CrRhSe4 [C2/m] / r2SCAN with spin–orbit coupling / magnetic anisotropy constant 0.13 MJ/m³ / magnetic anisotropy energy 0.097 meV per magnetic atom
FeCoGe4 [I4/mcm] / r2SCAN with spin–orbit coupling / magnetic anisotropy constant 1.15 MJ/m³ / magnetic anisotropy energy 0.62 meV per magnetic atom